First-principles data

CGe2Si3 in No. 119 was studied in PBEsol, where its enthalpy of formation equals 0.3 eV per atom.

Within AM05, Al5AsSb4 in No. 160 (remark: doubtful: it includes the strain energy of another functional's geometry) is found to have an enthalpy of formation of -0.1 eV per atom.